Computed values

[HISS] an O vacancy with 2 N in place of 2 O beside it near the interface of amorphous HfO2 on monolayer WS2, 1.1 Å into the amorphous HfO2 from interface 1 (remark: one site in one model; a metastable level in HSE06; includes a wider rearrangement of the stack; the same calculation in HSE06 missed its lab check): (+1/0) charge transition level above the VBM of monolayer WS₂ = 0.69 eV